First-principles data

Q: What does rev-vdW-DF2//r²SCAN+rVV10 give for AlEt3 adsorbed on hydroxylated hexagonal La2O3(0001), with 10.0 OH per nm² (associative (non-dissociative) adsorption at 0.83 nm⁻²) (remark: not checked against measurements; one of several forms of this termination; counts from the monomer, though the vapour can be largely dimers; the surface is metastable, as it has a lower form)?
A: The binding energy to the surface (negative if bound) is -2.12 eV.

Task: estimate the ωB97M-V//r²SCAN+rVV10 result for C₂H₄ adsorbed on silicon (100)-(2×1) with one OH and one H on every dimer, the OH groups lined up on the same side of the row (associative (non-dissociative) adsorption at 0.85 nm⁻²) (remark: not checked against measurements; at best metastable, as a reacted form is lower in r2SCAN+rVV10).
Answer: binding energy to the surface (negative if bound) -0.31 eV

Q: What does r²SCAN+rVV10//rev-vdW-DF2 give for SiBr₂Cl₂ adsorbate on TaSi₂(101̄2), Si-terminated (remark: the same calculation in rev-vdW-DF2 missed its lab check)?
A: The ΔE_ads (negative for stable adsorption) is -0.49 eV and the formation energy relative to HCl(g), SiH₄(g), HBr(g) and H₂(g) is -3.70 eV.

Q: What does RPBE-D3//r²SCAN+rVV10 give for SiH₃Cl on an amorphous HfO₂ film surface with [OH] = 6.7 nm⁻² (associative (non-dissociative) adsorption at 0.84 nm⁻²) (remark: not checked against measurements; one small patch, and a learned potential made the glass; at best metastable, as a reacted form is lower in r2SCAN+rVV10)?
A: The binding energy to the surface (negative if bound) is -0.43 eV.

Task: estimate the ωB97M-V//r²SCAN+rVV10 result for benzaldehyde adsorbed on bare Cu2O(111) (associative (non-dissociative) adsorption at 0.81 nm⁻²).
Answer: binding energy to the surface (negative if bound) -1.32 eV

Q: What does RPBE-D3//r²SCAN+rVV10 give for atomic chlorine adsorbed on the GaN(101̄0) surface with one NH₂ on each topmost Ga atom and one H on each topmost N atom (surface coverage 1.01 /nm²) (remark: not checked against measurements)?
A: The binding energy to the surface (negative if bound) is -1.59 eV and the E_ads (vs. ½ Cl₂) is -0.29 eV.

Task: estimate the r²SCAN+rVV10 result for N₂ adsorbed on bare TiSi₂(001), Strukturbericht type C54 (associative (non-dissociative) adsorption at 0.64 nm⁻²) (remark: not checked against measurements; the thin slab distorts; the surface is metastable, as it has a lower form; a bond of the surface opens).
Answer: binding energy to the surface (negative if bound) -0.95 eV

Q: What does RPBE//rev-vdW-DF2 give for CH4 adsorbed on Mo(110) precovered with 7.1 CH3 per nm² (1.12 nm² cell) (remark: the same calculation in rev-vdW-DF2 missed its lab check on clean surfaces)?
A: The ΔE_ads (negative for stable adsorption) is 0.29 eV and the change in adsorbate binding energy from the clean surface (positive = weakened, negative = strengthened) is 0.20 eV.